DFT results

At the DFT-HSE06 level, BaNb2F12 (P1) shows an electronic permittivity of 2.13, a refractive index of 1.46, a birefringence of 0.020, a reflectance below the gap of 0.035 and an electronic polarisability of 16.1 Å³ per formula unit.
At the r2SCAN+rVV10 level, GaAlCl4 (Pnna) shows a vibrational free energy (50 K) of 31 meV/atom, a vibrational free energy (100 K) of 25 meV/atom, a vibrational free energy (200 K) of -1 meV/atom, a vibrational free energy (298 K) of -36 meV/atom, a vibrational free energy (600 K) of -187 meV/atom and a vibrational free energy (1000 K) of -447 meV/atom.